- BN in F-43m, 30° Shockley partial, Burgers vector 1/6⟨112⟩, line along ⟨110⟩, glide plane (111), core structure: shuffle set, without the glide set's core column, dipole array with cores 12 Å apart: r2SCAN (remark: not checked against measurements) smallest B-N bond distance at the N core of the dislocation 1.48 Å, largest B–N bond distance at the N core 1.65 Å